{"formula": "reactant-side complex (HfI4 + Si(NH2)(OSiH3)3 → Hf(NH2)I3 + SiI(OSiH3)3, gas phase)", "case": "singlet; second reactant: a molecular model of an amino group on oxide; surface modeled: silicon oxynitride", "xc": "ωB97X-D3(BJ)", "r(Si–I) for the bond made in the reaction [Å]": 3.73, "Mayer bond order of the new Si–I bond made by the reaction": 0.00}
{"formula": "gaseous SiI4", "xc": "PBE0-D3(BJ)", "R(Si-I) [Å]": 2.43}
{"formula": "reactant-side complex (HfI4 + SiH(NH2)3 → HfHI3 + SiI(NH2)3, gas phase)", "case": "singlet; second reactant: a molecular model of a hydride on nitride; surface modeled: silicon nitride", "xc": "ωB97X-D3(BJ)", "r(Si–I) for the bond made in the reaction [Å]": 3.58, "Mayer bond order of the new Si–I bond made by the reaction": 0.03}